DFT results

r²SCAN+D3(BJ)-ATM run on AcOCl in P4/nmm, no. 129 finished: calculated band gap E_g = 4.84 eV
DFT-PBE run on ε-FeSi-type NiSi(001) surface, 4.5 Å film finished: electronic DOS in a window of about ±0.2 eV centered on the Fermi energy = 0.398 states/eV per atom
SevenNet-l3i5 (machine-learned potential) run on ScInO3 in R-3, no. 148 finished: atomic volume = 12.6 Å^3/atom
DFT-PBEsol run on ScBi2FeO6 in R3, no. 146, Al-for-Fe substitution, 1 in 4 (remark: not the ground state) finished: calculated largest energy gap near the Fermi level = 0.904 eV, calculated HOMO-LUMO energy gap ΔE_HL = 0.904 eV
DFT-PBEsol run on Al2NP in R3m, no. 160 finished: atomic volume = 15.0 Å^3/atom
PET-OMat-S+D3(BJ) (machine-learned potential) run on Ga8Se7S in P3m1, neutral Se interstitial, 48-atom cell, from the pure elements finished: defect formation enthalpy ΔH_f = 1.64 eV
r²SCAN+D3(BJ) run on monoclinic GeAs finished: mean spacing of neighbouring layers = 6.698 Å
DFT-PBEsol run on PdPtTe2(11-20) surface in R3m, no. 160, 8.0 Å film finished: E_vac − E_F = 4.87 eV
DFT-PBEsol run on HfTi3N4 in Cmmm, Bi substituting for Ti (site 1 of 2), 1 in 12 finished: substitution energy = 8.49 eV
rVV10 run on NbWS3Se in P1, neutral Nb-on-W antisite (next to 3 S and 3 Se), 24-atom cell finished: electronic DOS in a window of about ±0.4 eV centered on the Fermi energy = 0.544 states/eV per atom
PET-OMAD-S (machine-learned potential) run on LiC(100) surface in Immm, no. 71, 7.3 Å film finished: surface energy per unit area = 0.55 J/m²
DFT-PBEsol run on Cs4SnTe3S in R3m finished: density = 4.313 g/cm³, mean NN distance = 3.077 Å, lattice parameter a = 10.79 Å, cell parameter along the c axis = 12.20 Å, mean nearest-neighbour (NN) separation for sulfur = 2.388 Å, mean nearest-neighbour (NN) separation for tellurium = 2.781 Å